{"compound": "orthorhombic Ca1 Fe1 Mg14 O16", "space_group": "#47", "system": "(100) face", "method": "r²SCAN+U+rVV10", "surface energy γ [J m⁻²]": 1.10}
{"compound": "tetragonal Al4 Nb2 Zr1", "space_group": "#139", "system": "(103) face", "method": "r2SCAN meta-GGA", "surface energy γ [J m⁻²]": 2.13}
{"compound": "TiCo4Be3", "space_group": "P4/mmm", "system": "(001) surface, no spin", "method": "r2SCAN meta-GGA", "surface energy γ [J m⁻²]": 2.89}
{"compound": "orthorhombic O5 Ra2 Y2", "space_group": "#55", "system": "(010) face", "method": "r2SCAN meta-GGA", "surface energy γ [J m⁻²]": 0.55}
{"compound": "rhombohedral Fe1 Mg1 O12 P3 Ti1", "space_group": "#161", "system": "(11-26) face", "method": "r²SCAN+U", "remark": "perhaps lowered by a distortion", "surface energy γ [J m⁻²]": 0.82}
{"compound": "cubic Al16 Hf6 Ir7", "space_group": "#225", "system": "(331) face", "method": "r2SCAN meta-GGA", "surface energy γ [J m⁻²]": 2.07}
{"compound": "triclinic Ni2 Pt3", "space_group": "#2", "system": "(013) face", "method": "r2SCAN meta-GGA", "surface energy γ [J m⁻²]": 1.74}
{"compound": "tetragonal Nb2 Zr1", "space_group": "#139", "system": "(001) face", "method": "r2SCAN meta-GGA", "surface energy γ [J m⁻²]": 1.75}
{"compound": "monoclinic Au1 Rh2 Sn4", "space_group": "#12", "system": "(510) face", "method": "r2SCAN meta-GGA", "surface energy γ [J m⁻²]": 0.92}
{"compound": "orthorhombic La1 Sc1 Se3", "space_group": "#62", "system": "(100) face", "method": "r2SCAN meta-GGA", "surface energy γ [J m⁻²]": 0.41}
{"compound": "orthorhombic Mn1 Mo1 Zr1", "space_group": "#74", "system": "(101) face", "method": "r2SCAN meta-GGA", "surface energy γ [J m⁻²]": 2.33}
{"compound": "orthorhombic Gd2 In1 Ni2", "space_group": "#65", "system": "(010) face", "method": "r2SCAN meta-GGA", "surface energy γ [J m⁻²]": 1.18}
{"compound": "tetragonal Ag1 Cu2 Sb1 Se4", "space_group": "#121", "system": "(001) face", "method": "r²SCAN+rVV10", "surface energy γ [J m⁻²]": 0.43}
{"compound": "hexagonal Mg1 Ni3 P4 Rh3", "space_group": "#187", "system": "(10-11) face, spin-unpolarized", "method": "DFT (PBEsol)", "surface energy γ [J m⁻²]": 1.42}
{"compound": "La2ZnO4", "space_group": "Cmce", "system": "(001) surface", "method": "r²SCAN+rVV10", "surface energy γ [J m⁻²]": 1.20}
{"compound": "LiZr5Te10", "space_group": "P-1", "system": "(01-1) surface", "method": "r²SCAN+rVV10", "surface energy γ [J m⁻²]": 0.23}